Calculated properties

Formula & System & Theory & Remark & Result \\
\hline
reaction Ru(C6H6)(tmm)* → Ru(CH2C(CH)CH2)(C6H6)* + H* on Ru(0001) & tmm: trimethylenemethane & r2SCAN+rVV10//rev-vdW-DF2 & the same calculation in rev-vdW-DF2 missed its lab check & activation barrier from the adsorbed reactant 0.66 eV; energy of the transition state relative to the gas-phase reactant -1.44 eV \\
bond scission of adsorbed SiH$_3$SiH that gives SiH$_3$* and SiH* on Si-terminated MoSi$_2$(112) with the tetragonal crystal structure & - & r2SCAN+rVV10//rev-vdW-DF2 & the same calculation in rev-vdW-DF2 missed its lab check & activation barrier from the adsorbed reactant 0.66 eV \\
conversion of the ring species cyclo[CH$_2$CH$_2$CH$_2$CH$_2$CH$_2$]* to cyclo[CH$_2$CH$_2$CH$_2$CH$_2$CH]* with release of H* onto Mo(111) & - & RPBE//rev-vdW-DF2 & the reactant is unbound in this method, so this means little & activation barrier from the adsorbed reactant 0.63 eV \\
CCHCHCHC* → CHCHCHC* + C* on N-precovered Rh(111) (4.0 N/nm²) & surface cell area 1.01 nm² & r2SCAN+rVV10//rev-vdW-DF2 & the same calculation in rev-vdW-DF2 missed its lab check on clean surfaces' barriers; the slab's lower magnetic state isn't used & activation barrier from the adsorbed reactant 1.71 eV; energy of the transition state less that on the clean surface, both relative to the gas 0.80 eV \\
SiH$_3$CH$_3$(ads) → SiH$_2$CH$_3$(ads) + H(ads) on Si-terminated CoSi$_2$(111) & - & r2SCAN+rVV10//rev-vdW-DF2 & the same calculation in rev-vdW-DF2 missed its lab check & activation barrier from the adsorbed reactant 0.24 eV; energy of the transition state relative to the gas-phase reactant -0.04 eV \\
C$_2$H$_5$(ads) → CH$_3$CH(ads) + H(ads) on Si-terminated Mo$_3$Si(110) & - & optB88-vdW//rev-vdW-DF2 & the same calculation in rev-vdW-DF2 missed its lab check & activation barrier from the adsorbed reactant 0.93 eV \\
Al(CH$_3$)$_3$* dissociation to Al(CH$_3$)$_2$* and CH$_3$* on the Al-terminated θ-CuAl$_2$(001) surface at a precoverage of 6.8 CH$_3$ nm⁻² & surface cell area 1.46 nm² & r2SCAN+rVV10//rev-vdW-DF2 & the same calculation in rev-vdW-DF2 missed its lab check on clean surfaces' barriers; the surface itself rearranges; the layer rearranges into a higher form than its reference, and a lower one may exist & activation barrier from the adsorbed reactant 0.83 eV; reverse activation barrier from the separately adsorbed products 0.65 eV; energy of the transition state relative to the gas-phase reactant 0.27 eV \\
elementary step cyclo[CH$_2$CH$_2$CH$_2$CH$_2$CH$_2$]_ads → cyclo[CH$_2$CH$_2$CH$_2$CH$_2$CH]_ads + H_ads at the Si-terminated TaSi$_2$(10-12) surface & - & RPBE//rev-vdW-DF2 & the barrier may be too low, as DFT didn't follow the whole path; the reactant is unbound in this method, so this means little & activation barrier from the adsorbed reactant 1.55 eV \\
the reaction NHN* → NH* + N* on Ir(111) & - & optB88-vdW//rev-vdW-DF2 & the same calculation in rev-vdW-DF2 missed its lab check & activation barrier from the adsorbed reactant 1.25 eV \\
dissociation of adsorbed SiFN(CH$_3$)$_2$ into adsorbed SiN(CH$_3$)$_2$ and an adsorbed F atom on Ni-terminated δ-Ni$_2$Si(100) (axes b < a < c) & - & optB88-vdW//rev-vdW-DF2 & the same calculation in rev-vdW-DF2 missed its lab check & activation barrier from the adsorbed reactant 1.28 eV \\
CH$_3$C(CH)OH* → CH$_3$C(C)OH* + H* on Cu(111) & - & RPBE//rev-vdW-DF2 & - & activation barrier from the adsorbed reactant 1.03 eV \\
surface reaction Ti(NH$_2$)(HI)_ads → Ti(NH$_2$)_ads + HI_ads at the N/Ti-terminated (100) surface of TiN & - & RPBE//rev-vdW-DF2 & the top lies below the separated reactants or products & activation barrier from the adsorbed reactant 0.58 eV \\